At the GW (G0W0 from PBE) level, O4SiSn in No. 65 shows a calculated smallest direct gap of 4.317 eV.
According to GGA-PBEsol, Al5P2As3 in I-4m2 (+2% uniaxial strain along [100], other dimensions held) has a calculated smallest direct gap of 1.382 eV.